Simulation summary

Calculations on AgBi₃S₆ (P-1, No. 2) (+1.6% uniaxial strain along [010], other dimensions held) with PBEsol (remark: without LO-TO splitting) yield a highest zone-center phonon frequency of 318 cm⁻¹. With r²SCAN, we obtain for Mg₂SeTe (R3m, No. 160) (-3.6% biaxial strain in the (0001) plane) (remark: without LO-TO splitting) a highest zone-center phonon frequency of 321 cm⁻¹. Calculations on Nb₂Pt (I4/mcm, No. 140) (+1.6% biaxial strain in the (001) plane, other dimensions held) with PET-MAD-S 1.6 (machine-learned potential) (remark: without LO-TO splitting) yield a highest zone-center phonon frequency of 253 cm⁻¹. With PBEsol, we obtain for Se₄Si₃ (Pbam, No. 55) (+1.6% uniaxial strain along [010], other dimensions held) (remark: doubtful: a control may not isolate what it is meant to, or may not be quite as described; without LO-TO splitting) a highest zone-center phonon frequency of 378 cm⁻¹. With PBEsol, we obtain for Cl₈Hg₂PdRb₂ (C2/m, No. 12) (+0.75% shear strain between [010] and [001]) (remark: without LO-TO splitting) a highest zone-center phonon frequency of 341 cm⁻¹. Calculations on fluorite-type PtSn2 (Fm-3m) with LDA (remark: without LO-TO splitting) yield a highest zone-center phonon frequency of 148 cm⁻¹. With PBEsol, we obtain for Y2In2S (R-3m) (+1% biaxial strain in the (0001) plane) (remark: without LO-TO splitting) a highest zone-center phonon frequency of 324 cm⁻¹. Calculations on OsPdSb (F-43m, No. 216) with HSE06 (remark: without LO-TO splitting) yield a highest zone-center phonon frequency of 224 cm⁻¹. With r2SCAN+D3(BJ)-ATM, we obtain for Rb2NaAgTiSe4 (C222) (at 8 GPa) (remark: without LO-TO splitting) a highest zone-center phonon frequency of 383 cm⁻¹. Calculations on C₂KNaPd (P3m1, No. 156) with MACE-MPA-0 (machine-learned potential) (remark: without LO-TO splitting) yield a highest zone-center phonon frequency of 1842 cm⁻¹. With PBEsol, we obtain for L12 PtNi3 (Pm-3m) (+1.5% biaxial strain in the (001) plane) (remark: without LO-TO splitting) a highest zone-center phonon frequency of 262 cm⁻¹. Calculations on yttrium oxytelluride (Y₂O₂Te) (I4/mmm, No. 139) with PET-OMAD-S (machine-learned potential) (remark: without LO-TO splitting) yield a highest zone-center phonon frequency of 495 cm⁻¹. Calculations on AsBe₂Ge₂P₃ (C2, No. 5) with PBEsol (remark: without LO-TO splitting) yield a highest zone-center phonon frequency of 610 cm⁻¹. With MACE-MPA-0 (machine-learned potential), we obtain for As₂Ga₄NSb (I-42m, No. 121) (at 0.5 GPa) (remark: without LO-TO splitting) a highest zone-center phonon frequency of 344 cm⁻¹. Calculations on GaIr₂Zn (Fm-3m, No. 225) with PBEsol (remark: without LO-TO splitting) yield a highest zone-center phonon frequency of 223 cm⁻¹. Calculations on CdGeAsSb (Cc) with SevenNet-0 (machine-learned potential) (remark: without LO-TO splitting) yield a highest zone-center phonon frequency of 211 cm⁻¹.